When the V_C[0] defect in HfNbC2 in R-3m, No. 166 is calculated with r2SCAN with the RPA's correction, the RPA-corrected carbon vacancy formation energy is 1.01 eV.
We ran r2SCAN with the RPA's correction on a neutral C vacancy in WMoC2 in Pmm2 and found that its RPA-corrected carbon vacancy formation energy is 2.33 eV.
We ran r2SCAN with the RPA's correction on the V_C[0] defect in rock-salt NbC and found that its RPA-corrected carbon vacancy formation energy is 0.40 eV.
We ran r2SCAN with the RPA's correction on the v_C[0] defect in V2ZnC MAX phase and found that its RPA-corrected carbon vacancy formation energy is 2.72 eV.